Computed values

reaction Ta(N(CH3)2)4(NH3)* → Ta(HN(CH3)2)(N(CH3)2)3(NH2)* on N-terminated ε-TaN(10-11)
functional: harmonic transition-state theory on rev-vdW-DF2
remark: this method missed its lab check on barriers; a reactant or product has no intact minimum; further bonds break past the saddle
decadic logarithm of the forward rate coefficient in s⁻¹ at 200 °C: 5.1
decadic logarithm of the forward rate coefficient in s⁻¹ at 300 °C: 6.3
decadic logarithm of the forward rate coefficient in s⁻¹ at 400 °C: 7.1

hydroxylated α-Al2O3(0001) (15.3 bridging OH/nm²), band of the bend of OH bonded to two Al (the highest in wavenumber of 4 such; one mode per cell) at the reacting site after the step O-SiMe3* + ZnEt2 → O-ZnEt* + SiMe3Et (earlier: SiMe3(NMe2) binds at O-H and loses NMe2 as HNMe2), cell area 1.4 nm²
functional: r2SCAN+rVV10
remark: such values missed their lab check in r2SCAN+rVV10; the product may have lower forms
harmonic normal-mode frequency: 986 1/cm
harmonic frequency with H replaced by D: 741 1/cm

near-interface O_i at the GaN(0001)/Al2SiO5 interface, 0.4 Å into the amorphous Al2SiO5 from interface 2, the N face, (000-1), of GaN against Al2SiO5, bonded to 1 H + 1 N at charge 0, bonded to 2 Al at charge -2
functional: TASK
remark: one site in one model; shallow levels aren't counted; includes a wider rearrangement of the stack; the defect moves or rebonds away from this site
equilibrium trap charge state with the Fermi level at E_v of GaN: 0.00 e
stable charge state at the CBM of GaN: -2 e

3C-CSi (space group F-43m), point defect B_Si, total magnetic moment 1 μB for q = 0 and 0 μB for q = -1
functional: HISS
remark: such values missed their lab check
ħΩ (charge 0, 0/-1 configuration coordinate): 50 meV
E(q = -1, R_eq of q = 0) − E(q = -1, R_eq of q = -1): 1.37 eV
Huang–Rhys factor S for relaxation in charge state -1 from the geometry of charge state 0: 18
ħΩ (charge -1, 0/-1 configuration coordinate): 76 meV

elementary step CHCCHCHCC* + * → CCCHCHCC* + H* on Rh(100)
functional: harmonic transition-state theory on optB88-vdW//rev-vdW-DF2
remark: the same calculation in rev-vdW-DF2 missed its lab check on barriers
decadic logarithm of the forward rate coefficient in s⁻¹ at 200 °C: 5.4
decadic logarithm of the forward rate coefficient in s⁻¹ at 300 °C: 6.8
decadic logarithm of the forward rate coefficient in s⁻¹ at 400 °C: 7.8
log10 of the reverse rate coefficient in s⁻¹ per surface site at 300 °C, for unit coverages of the reacting species: 6.9

interstitial N in the subsurface of Al-terminated θ-CuAl2(001), 9.6 N/nm² adlayer (7 per cell), weakest-bound atom placed in its most stable position 2.15 to 5 Å beneath the surface, all others adsorbed
functional: r2SCAN+rVV10 on rescaled rev-vdW-DF2 geometries
remark: the same calculation in rev-vdW-DF2 missed its lab check on pure metals; the layer reconstructs the surface, and other reconstructions may be lower; a whole plane shifted sideways, so it may depend on the slab's size; metastable, as a structure with another adatom moved lies lower; reference state: metastable, as a structure with another adatom moved lies lower
E_rel with respect to N_ads: -0.24 eV

AlN (wurtzite), Ca content 8.33% and Zr content 8.33% of cation sites, (0001)-oriented film at -2% epitaxial strain, biaxial, one Al40Ca4Zr4N48 special quasirandom structure, uniform switching through the hexagonal layered (h-BN-type) phase
functional: r2SCAN+rVV10
remark: this method missed its lab check; real films switch at far lower fields
homogeneous-switching coercive field from the path's steepest slope, forward: 40.9 MV/cm
E_c,int from the path's maximum slope, backward direction: 39.1 MV/cm

a-SiOₓ (x = 1.75, Si40O70 model), reaction Si-O + HBr → Si-Br + H-O of one molecule with one Si-O bond, at one 1.65 Å bond picked for a low transition state, with the attacked Si bonded to 3 O and 1 Si, and the leaving O to 2 Si at an angle of 135° to the bond, at the transition state
functional: r2SCAN+rVV10
remark: the glass is a bond-switching model
QTAIM charge of the attacked Si center: 2.14 e
AIM charge on the departing oxygen atom: -1.48 e
net Bader charge on the reacting molecule's Br: -0.63 e
QTAIM charge of the transferred H atom: 0.64 e

bilayer model 2 of a-SiO2 on top of a-InGaZnO4, O atom (bonded to 2 Si at 1.61 to 1.65 Å with an angle of 142°; 2.7 Å from the defect's centre; 1.0 Å into the amorphous SiO2 from the interface) at an O vacancy with added N (charge 0; spin moment 1 μB; 1.8 Å into the amorphous SiO2 from the interface) in a stack
functional: HSE06
remark: one small model of the interface
net charge on O from ground-state IAO population analysis: -0.91 e

amorphous In-Ga-Zn-O (In:Ga:Zn = 2:3:1), O atom (bonded to 2 In and 1 Ga; 2.52 Å from the defect) at an O vacancy holding one H (charge +1; as H on metal; the missing O was bonded to 2 In and 2 Ga; nearest metals Ga at 1.9 Å, Ga at 2.2 Å, In at 2.4 Å, In at 2.4 Å and Zn at 3.5 Å)
functional: LAK on r2SCAN geometries
remark: such values missed their lab check; a learned potential made the glass
¹⁷O QCC (C_Q): 4.97 MHz

amorphous In-Ga-Zn-O (In:Ga:Zn = 1:4:1), Ga atom (bonded to 4 O; 3.90 Å from the defect) at interstitial H (charge -1; as a hydroxyl; nearest metals Ga at 2.5 Å, Ga at 2.6 Å, In at 2.8 Å, Ga at 2.8 Å and Ga at 3.6 Å)
functional: r2SCAN
remark: such values missed their lab check; a learned potential made the glass; metals trap two of the electrons, and in HSE06 such forms are almost never as stable as charge +1
nuclear quadrupole coupling constant C_Q of ⁷¹Ga: 20.1 MHz
quadrupolar asymmetry: 0.34

rutile GeO2 (P42/mnm) with W on 6.25% of the Ge sites (2.2×10²¹ cm⁻³), periodic array of neutral dopants, at the undoped r2SCAN lattice, site symmetry mmm, no spin-orbit coupling
functional: TASK on r2SCAN geometries
remark: not checked against measurements; another form is close in energy, and other methods may prefer it
dopant-induced VB edge shift (host-core reference): -0.041 eV
remaining spectral weight at the top of the valence band: 99 %
W contribution to the valence band maximum: 0.1 %
VBM spin splitting (minority − majority): 0.006 eV
CBM shift upon doping, with host-core alignment: 0.249 eV
conduction-band-edge spectral weight after doping: 92 %